Computed values

When Mn₃Pt₅ [P2/m, #10] is calculated with HSE06, the average DOS within approximately ±0.4 eV of the Fermi level is 0.360 states/eV per atom and the highest spin magnetic moment among all atomic sites is 4.304 μ_B.
We ran r2SCAN on CuScSeTe [R3m, #160] and found that its VRH shear modulus G is 10.21 GPa, its aggregate Young's modulus Y (VRH) is 28.85 GPa, its elastic constant C11 is 83.91 GPa, its elastic constant C12 is 52.30 GPa and its elastic constant C13 is 40.71 GPa.